DFT results

Task: estimate the PET-OMat-S (machine-learned potential) result for In₃GaP₃Sb in Pmm2.
Answer: formation enthalpy -0.2 eV per atom

Q: What does r2SCAN give for HfZrSi₂O₈ in I4̄m2 (remark: doubtful: it includes the strain energy of another functional's geometry)?
A: The formation enthalpy is -3.5 eV per atom.

Task: estimate the MACE-MPA-0 (machine-learned potential) result for Ag₅Ge₂ in R3̄m.
Answer: formation enthalpy 0.1 eV per atom

Task: estimate the PBEsol result for MgInAlO₄ in R3m.
Answer: formation enthalpy -2.5 eV per atom

Q: What does PBEsol give for LuAgTa₄O₁₂ in P1̄?
A: The formation enthalpy is -2.7 eV per atom.

Q: What does LDA give for LiZnF3 in Pm-3m?
A: The formation enthalpy is -2.2 eV per atom.

Task: estimate the vdW-DF-cx result for BiInSb2Te6 in R3m (remark: doubtful: it includes the strain energy of another functional's geometry).
Answer: formation enthalpy -0.2 eV per atom

Q: What does r2SCAN give for ZrPtGeSi in Pm (remark: doubtful: it includes the strain energy of another functional's geometry)?
A: The formation enthalpy is -0.5 eV per atom.

Task: estimate the LDA result for Re₂SSeTe₂ in P3m1 (remark: doubtful: it includes the strain energy of another functional's geometry).
Answer: formation enthalpy 0.0 eV per atom

Task: estimate the LDA result for Re3B in Cmcm.
Answer: formation enthalpy -0.2 eV per atom

Q: What does revPBE+D3(BJ) give for Al3PAs2 in P3m1?
A: The formation enthalpy is -0.4 eV per atom.

Task: estimate the PBEsol result for a sheet of HfSnS2Se2.
Answer: formation enthalpy -0.9 eV per atom

Task: estimate the SevenNet-l3i5 (machine-learned potential) result for PtPb₂ in P31m.
Answer: formation enthalpy -0.2 eV per atom

Q: What does PBEsol give for In₂GaAsSb₂ in C2/m (ordered C2 structure with 50% unlike-atom pairs)?
A: The formation enthalpy is 0.0 eV per atom.

Q: What does PET-OMat-S+D3(BJ) (machine-learned potential) give for In₅ScN₆ in P31m?
A: The formation enthalpy is -0.3 eV per atom.

Q: What does SevenNet-0 (machine-learned potential) give for ScGa₂AlO₆ in R3̄ (ordered R3̄ structure with 0% unlike-atom pairs)?
A: The formation enthalpy is -2.5 eV per atom.